We ran PBEsol on Sn2CGe (P-4m2, No. 115) and found that its theoretical band gap is 0.00 eV.
When Pb2Sb2O7 (Imma, No. 74) is calculated with HSE06, the theoretical band gap is 3.14 eV.